[LC-ωPBE-D3(BJ)/SMD//B3LYP-D4] the aqueous cleavage of the Si-Si bond of Si(OH)3-SiH3 (a cluster model of silicon) by H2F3⁻, 3 further explicit waters, etchant at 1 mol/L, associative path (remark: this method missed its lab check; the change with temperature is unreliable): log10 of the pseudo-first-order Eyring rate constant per bond in s⁻¹ at 80 °C and 1 mol/L etchant = 0.1
[r2SCAN-D4/SMD//B3LYP-D4] the aqueous cleavage of the Si-O bond of Si(OH)2-O in the ring Si(OH)2O(SiH2O) (a cluster model of strained SiO2) by HF2⁻, 3 further explicit waters, etchant at 1 mol/L, associative path (remark: this method missed its lab check; the change with temperature is unreliable): log10 of the pseudo-first-order Eyring rate constant per bond in s⁻¹ at 80 °C and 1 mol/L etchant = 9.6